Within r2SCAN+rVV10, 4H-SiC(11-20) dosed from the pristine state to 7.5 adsorbed HCl per nm² (surface area of 1.07 nm² per cell) (remark: from a provisional projection) is found to have a mean ICOHP per Cl–Si bond, added Cl with 1 Si neighbours of -7.39 eV and an average Cl–Si ICOBI of added Cl atoms coordinated to 1 Si of 0.86.